Simulation summary

crystal  space group  system  functional  remark  result
Ta adatom on TaSi2(10-11) (C40 structure, Si-terminated)  -  outermost atoms shifted to the lowest-energy configuration found without enlarging the as-cut cell  PBEsol  the same calculation in r2SCAN missed its lab check on pure metals' adatoms; its lowest form is Ta on Si's site plus Si adatom; a lower path may exist  transition-state energy relative to the unreconstructed defect for migration perpendicular to [010] 1.43 eV
ZrAl  No. 63  Al_Zr-V_Zr pair  r2SCAN  this method missed its lab check on diffusion in compounds; its lowest form is Al vacancy plus 2 × Al on Zr's site; uses lower magnetic states in which it wasn't relaxed  saddle-point energy relative to the unreconstructed defect, along c 1.59 eV
pentatungsten trisilicide (W5Si3)  No. 140  interstitial tungsten  PBEsol  the same calculation in r2SCAN missed its lab check on diffusion in compounds; its lowest form is W on Si's site plus Si interstitial; a lower path may exist  saddle-point energy relative to the unreconstructed defect, along c 1.54 eV
Nb adatom on Al/Nb-terminated D022 Al3Nb(112)  -  unreconstructed surface  PBEsol  the same calculation in r2SCAN missed its lab check on pure metals' adatoms; its lowest form is Nb on Al's site plus Al adatom; a lower path may exist; uses lower magnetic states in which it wasn't relaxed  transition-state energy relative to the unreconstructed defect for migration perpendicular to [11-1] 0.71 eV